DFT results

- Y5Cu4Ga [P4/mmm, #123]: DFT (r2SCAN) bulk modulus B0 74 GPa
- SrCaNiGa [R3m, #160]: r2SCAN+rVV10 bulk modulus B0 28 GPa
- Li3GaSiO5 [Pna21, #33]: DFT (r2SCAN) bulk modulus B0 89 GPa
- double perovskite cesium sodium iron chloride: r2SCAN+U+rVV10 bulk modulus B0 27 GPa
- ScMn2B4 [Immm, #71]: DFT (r2SCAN) bulk modulus B0 200 GPa
- Sr2ZnP [Amm2, #38]: r2SCAN+rVV10 bulk modulus B0 43 GPa
- HfAu9 [C2/m, #12]: DFT (r2SCAN) bulk modulus B0 156 GPa
- MgMnTi(PO4)3 [Cc]: r2SCAN+U bulk modulus B0 133 GPa
- SrMnN2 [P21/c, #14]: DFT (r2SCAN) bulk modulus B0 92 GPa
- MgAg6Al5 [Cmmm, #65]: DFT (r2SCAN) bulk modulus B0 94 GPa
- La3ZnGe3 [Imm2, #44]: DFT (r2SCAN) bulk modulus B0 68 GPa
- MnRuIrSi [F-43m]: DFT (r2SCAN) bulk modulus B0 261 GPa